DFT results

crystal & case & method & ionisation energy [eV] \\
\hline
C40 CrSi$_2$ & (0001) slab, 10.5 Å film & HSE06 & 4.2 \\